Compound  Space group  Case  Theory  Remark  Result
bare Ir(111)  -  C atom (bonded to 3 F, and to Ir of the surface) of intact adsorbed CF3, coverage 0.98 per nm²  r2SCAN on r2SCAN+rVV10 geometries  -  ground-state partial charge on C from Bader analysis 1.69 e; QTAIM charge of C in the presence of the core hole, including the hole's charge 0.89 e; Bader electron gain ΔN of the adsorbate in response to core ionization (overestimates the transferred charge) 0.68
adsorbate-free Co (0001) facet  -  C atom (in C10H8Co; bonded to 2 C and Co, and to 2 Co of the surface; one of 2 alike) of reacted CoCp2 (split into C10H8Co (on Co) and 2 × H (on Co)), coverage 1.19 × 10¹⁴ cm⁻²  r2SCAN on r2SCAN+rVV10 geometries  other products may be lower  ground-state partial charge on C from Bader analysis -0.29 e; QTAIM charge of C in the presence of the core hole, including the hole's charge -1.09 e; Bader electron gain ΔN of the adsorbate in response to core ionization (overestimates the transferred charge) 0.88
fluorinated (-111) surface of monoclinic HfO2 with 18.3 F atoms per nm²  -  C atom (bonded to 3 H and C) of intact adsorbed EtOH, coverage 0.76 × 10¹⁴ cm⁻²  r2SCAN on r2SCAN+rVV10 geometries  the surface is metastable, as it has a lower form; a bond of the surface opens  ground-state partial charge on C from Bader analysis 0.01 e; QTAIM charge of C in the presence of the core hole, including the hole's charge -1.13 e; Bader electron gain ΔN of the adsorbate in response to core ionization (overestimates the transferred charge) 0.08
gaseous carbon dioxide (CO2)  -  C atom (bonded to 2 O), isolated molecule  r2SCAN on r2SCAN+rVV10 geometries  -  ground-state partial charge on C from Bader analysis 2.23 e; QTAIM charge of C in the presence of the core hole, including the hole's charge 1.09 e
O(2×1)/Mo(110) with threefold-hollow adsorption at θ_O = 0.5  -  C atom (bonded to 3 H and O; C-O 1.40 Å; one of 2 alike) of intact adsorbed Hf(OMe)4, coverage 0.89 × 10¹⁴ cm⁻²  r2SCAN on r2SCAN+rVV10 geometries  the hole is probably overscreened in this small cell  QTAIM charge of C in the presence of the core hole, including the hole's charge -0.54 e; Bader electron gain ΔN of the adsorbate in response to core ionization (overestimates the transferred charge) 0.31
unpassivated silicon (100) in the p(2×2) tilted-dimer structure  -  C atom (bonded to 3 H and Pt; C-Pt 2.03 Å; one of 2 alike) of intact adsorbed Pt(MeCp)Me3, coverage 0.85 × 10¹⁴ cm⁻²  r2SCAN on r2SCAN+rVV10 geometries  partly dissociated, with a bond stretched by over 18%; at best metastable, as a reacted form is lower; less sure, as electrons probably drifted into a level that the hole pulls down  QTAIM charge of C in the presence of the core hole, including the hole's charge -1.03 e; Bader electron gain ΔN of the adsorbate in response to core ionization (overestimates the transferred charge) 0.22
a-SiO2 (4.1 Si-CH3/nm²)  -  C atom (in C2H4; bonded to 2 H and C, and to C of the surface) of reacted C2H4 (turned into C3H7 (with CH3 from the slab, on Si)), coverage 0.69 × 10¹⁴ cm⁻²  r2SCAN on r2SCAN+rVV10 geometries  one small patch, and a learned potential made the glass; other products may be lower  ground-state partial charge on C from Bader analysis 0.09 e; QTAIM charge of C in the presence of the core hole, including the hole's charge -1.05 e; Bader electron gain ΔN of the adsorbate in response to core ionization (overestimates the transferred charge) 0.65
ordered Hf0.5Zr0.5O2  Pc  C_O defect, polar orthorhombic phase, Hf and Zr in alternate (001) planes, charge +2, on the O site with 2 Hf at 2.12 to 2.24 Å and 2 Zr at 2.15 to 2.26 Å, atom: C with 2 O at 1.48 to 1.50 Å, 1 Hf at 2.18 Å and 2 Zr at 2.22 to 2.81 Å, part of the defect  DFT-r2SCAN  -  ground-state q_Bader(C) 0.01 e
bare AlN(10-10)  -  C atom (in CH3; bonded to 3 H, and to Al of the surface) of reacted SiMe4 (split into C3H9Si (on Al and N) and CH3 (on Al)), coverage 1.08 per nm²  r2SCAN on r2SCAN+rVV10 geometries  other products may be lower  ground-state partial charge on C from Bader analysis -0.68 e; QTAIM charge of C in the presence of the core hole, including the hole's charge -1.36 e; Bader electron gain ΔN of the adsorbate in response to core ionization (overestimates the transferred charge) 0.18
clean (110) surface of RuAl  -  C atom (bonded to H and 2 C, and to Ru of the surface; one of 4 alike) of intact adsorbed CpH, coverage 1.00 × 10¹⁴ cm⁻²  r2SCAN on r2SCAN+rVV10 geometries  -  ground-state partial charge on C from Bader analysis -0.08 e; QTAIM charge of C in the presence of the core hole, including the hole's charge -1.14 e; Bader electron gain ΔN of the adsorbate in response to core ionization (overestimates the transferred charge) 0.81; peak-to-peak variation of the initial-state carbon 1s shift among like atoms 0.30 eV
adsorbate-free W (110) facet  -  C atom (bonded to 2 H and 2 C) of intact adsorbed (2,4-dimethylpentadienyl)(ethylcyclopentadienyl)ruthenium, coverage 0.88 × 10¹⁴ cm⁻²  r2SCAN on r2SCAN+rVV10 geometries  partly dissociated, with a bond stretched by over 18%  ground-state partial charge on C from Bader analysis 0.12 e; QTAIM charge of C in the presence of the core hole, including the hole's charge -1.08 e; Bader electron gain ΔN of the adsorbate in response to core ionization (overestimates the transferred charge) 0.67
junction of amorphous HfO2 and amorphous SiO2 between TiN(001) slabs with its oxygen content raised by 1.7 atoms per square nanometer  -  added C atom (bonded to 1 Ti at 1.87 Å and 2 Hf at 2.00 to 2.08 Å; 2.1 Å into the amorphous HfO2 from the electrode's outer plane) at C on O's site (2.1 Å into the amorphous HfO2 from the electrode's outer plane) in a stack  DFT-r2SCAN  one small model of the interface; includes a wider rearrangement of the stack  Bader partial charge q of carbon (ground state) -1.63 e; electron gain on the core-hole atom in bands within about 1 eV of the Fermi level -0.02
clean (100) surface of TiN  -  C atom (bonded to 3 H and C) of intact adsorbed BuSH, coverage 0.86 × 10¹⁴ cm⁻²  r2SCAN on r2SCAN+rVV10 geometries  the hole is probably overscreened in this small cell  QTAIM charge of C in the presence of the core hole, including the hole's charge -1.18 e; Bader electron gain ΔN of the adsorbate in response to core ionization (overestimates the transferred charge) 0.58
gaseous bis(ethylcyclopentadienyl)magnesium (Mg(EtCp)2)  -  C atom (bonded to 3 H and C; one of 2 alike), molecule in vacuo  r2SCAN on r2SCAN+rVV10 geometries  -  ground-state partial charge on C from Bader analysis 0.04 e; QTAIM charge of C in the presence of the core hole, including the hole's charge -1.08 e; peak-to-peak variation of the initial-state carbon 1s shift among like atoms 0.13 eV
clean (-111) face of ZrO2 in the monoclinic phase  -  C atom (bonded to H, 2 C and Hf; one of 5 alike) of intact adsorbed HfCp(NMe2)3, coverage 0.75 × 10¹⁴ cm⁻²  r2SCAN on r2SCAN+rVV10 geometries  -  ground-state partial charge on C from Bader analysis -0.25 e; QTAIM charge of C in the presence of the core hole, including the hole's charge -1.28 e; Bader electron gain ΔN of the adsorbate in response to core ionization (overestimates the transferred charge) 0.18; peak-to-peak variation of the initial-state carbon 1s shift among like atoms 0.08 eV
clean (0001)-oriented α-Al2O3 surface  -  C atom (bonded to H and 2 C; C-C 1.39 to 1.40 Å) of intact adsorbed ZrCp(NMe2)3, coverage 0.73 × 10¹⁴ cm⁻²  r2SCAN on r2SCAN+rVV10 geometries  partly dissociated, with a bond stretched by over 18%; at best metastable, as a reacted form is lower  ground-state partial charge on C from Bader analysis -0.10 e; QTAIM charge of C in the presence of the core hole, including the hole's charge -1.23 e; Bader electron gain ΔN of the adsorbate in response to core ionization (overestimates the transferred charge) 0.14